Computed values

transition-state theory on optB88-vdW//r²SCAN+rVV10 (no better than guessing on published processes) predicts that the initial uptake of tricarbonyl(trimethylenemethane)ruthenium with no inhibitor on pristine Cu(100) compared to a-SiO₂ with a surface OH density of 4.1 per nm² (precursor supplied at 10 Pa) (remark: r2SCAN+rVV10 missed its lab check on sticking probabilities; first steps on ideal surfaces, not a film's selectivity; one patch of a glass that a learned potential made; the limits are for a further step that takes 1 s or no time; the reference surface relaxed to a lower form; the slab has a lower form; this approach missed its lab check on selectivity; uptake on Cu(100) may be too high) has a lower bound on the orders of magnitude by which uptake is faster on Cu(100) than on SiO₂ at 250 °C of 1.9, a lower bound on the orders of magnitude by which uptake is faster on Cu(100) than on SiO₂ at 350 °C of -0.2, an upper limit of the log10 uptake-rate ratio Cu(100)/SiO₂ at 250 °C of 6.5 and an upper limit of the log10 uptake-rate ratio Cu(100)/SiO₂ at 350 °C of 7.7.